Simulation summary

DFT (r2SCAN) predicts that a (010)-oriented surface of Mo2B in #70 has a surface energy per unit area of 3.15 J/m².
DFT (r2SCAN) predicts that a (110)-oriented surface of SnZn2Ti in #123 has a surface energy per unit area of 1.04 J/m².
DFT (r2SCAN) gives a (001)-oriented surface of Ga7InN8 in #8 a surface energy per unit area of 1.74 J/m².
DFT (r2SCAN) predicts that a (150)-oriented surface of GaCuYSi in #63 has a surface energy per unit area of 1.26 J/m².